Simulation summary

compound, space group, method, result
Sr2CaSnTe4, No. 10, PBEsol, static ε_r 19.2
ZrNiCuSi2, No. 119, HISS, cell volume per atom 13.7 Å^3/atom